Task: estimate the MACE-MPA-0 (machine-learned potential) result for Ca₂IrZn₆ (space group P-3m1, trigonal).
Answer: cell volume per atom 18.4 Å3/atom

Q: What does r2SCAN+SOC give for lead at the tin position in AgSn₂ (space group I4/mmm, tetragonal) (1-in-18 replacement)?
A: The N(E) within ~0.4 eV of EF is 0.370 states/eV per atom.

Q: What does HSE give for the (001) facet of Ni₈SnAs₂ (space group P-1, triclinic) (6.0 Å thick film)?
A: The calculated band-gap energy is 0.00 eV.

Task: estimate the MACE-MPA-0 (machine-learned potential) result for scandium dioxide (space group C2/m, monoclinic).
Answer: cell volume per atom 10.9 Å3/atom